Computed values

compound & case & theory & remark & result \\
\hline
amorphous InGaZnO$_4$ (a-InGaZnO$_4$) & metal atom (of those within 4 Å) whose 1s level changes most at an O vacancy (charge +2) & r²SCAN ΔSCF & not checked against measurements; a learned potential made the glass; some sites include a lasting rearrangement of the glass & 1σ width of the Ga 2p core-level shift (CLS) distribution for the 11 sites where that species is Ga 0.39 eV; 1σ width of the In 3d core-level shift (CLS) distribution for the 21 sites where that species is In 0.24 eV; 1σ width of the Zn 2p core-level shift (CLS) distribution for the 32 sites where that species is Zn 0.45 eV \\
non-crystalline In–Ga–Zn oxide with [In]:[Ga]:[Zn] = 3:1:2 & nearest metal to an H on metal at interstitial H (charge -1) & LAK ΔSCF on r²SCAN geometries & not checked against measurements; a learned potential made the glass; some sites aren't minima in HSE06; some sites include a lasting rearrangement of the glass; most sites probably have a lower form & 1σ width of the Ga 2p core-level shift (CLS) distribution for the 4 sites where that species is Ga 0.22 eV; 1σ width of the Zn 2p core-level shift (CLS) distribution for the 10 sites where that species is Zn 0.26 eV \\
non-crystalline In–Ga–Zn oxide with [In]:[Ga]:[Zn] = 2:1:1 & metal with a share of the trapped electrons at an O vacancy holding one H (charge -1; with two electrons trapped on metals) & LAK ΔSCF on r²SCAN geometries & not checked against measurements; a learned potential made the glass; some sites may ionize in a larger cell; some sites aren't minima in HSE06; some sites include a lasting rearrangement of the glass; most sites are probably less stable than at charge +1 & 1σ width of the Ga 2p core-level shift (CLS) distribution for the 7 sites where that species is Ga 0.39 eV \\
amorphous In-Ga-Zn oxide (In:Ga:Zn = 1:1:2) & metal atom (of those within 4 Å) whose 1s level changes most at an O vacancy (charge +2) & r²SCAN ΔSCF & not checked against measurements; a learned potential made the glass; some sites aren't minima in HSE06; most sites include a lasting rearrangement of the glass & 1σ width of the Ga 2p core-level shift (CLS) distribution for the 4 sites where that species is Ga 0.35 eV \\
amorphous In-Ga-Zn oxide (In:Ga:Zn = 3:2:1) & metal atom (of those within 4 Å) whose 1s level changes most at interstitial H (charge +1) & HSE06 ΔSCF on r²SCAN geometries & not checked against measurements; a learned potential made the glass & 1σ width of the Ga 2p core-level shift (CLS) distribution for the 4 sites where that species is Ga 0.36 eV \\
amorphous Ga$_2$O$_3$ (a-Ga$_2$O$_3$) & metal with a share of the trapped electrons at interstitial H (charge -1; with two electrons trapped on metals) & r²SCAN ΔSCF & not checked against measurements; a learned potential made the glass; most sites include a lasting rearrangement of the glass; most sites are probably less stable than at charge +1 & 1σ width of the Ga 2p core-level shift (CLS) distribution for the 29 sites where that species is Ga 0.28 eV \\
amorphous In-Ga oxide (In:Ga = 1:2) & nearest metal to an H on metal at an O vacancy holding one H (charge -1; with two electrons trapped on metals) & r²SCAN ΔSCF & not checked against measurements; a learned potential made the glass; some sites may ionize in a larger cell; most sites are probably less stable than at charge +1 & 1σ width of the Ga 2p core-level shift (CLS) distribution for the 4 sites where that species is Ga 0.32 eV \\
non-crystalline In–Ga–Zn oxide with [In]:[Ga]:[Zn] = 5:1:6 & nearest metal to an H on metal at an O vacancy holding one H (charge -1; with two electrons trapped on metals) & r²SCAN ΔSCF & not checked against measurements; a learned potential made the glass; most sites may ionize in a larger cell; some sites aren't minima in HSE06; some sites include a lasting rearrangement of the glass; most sites are probably less stable than at charge +1 & 1σ width of the Ga 2p core-level shift (CLS) distribution for the 4 sites where that species is Ga 0.29 eV \\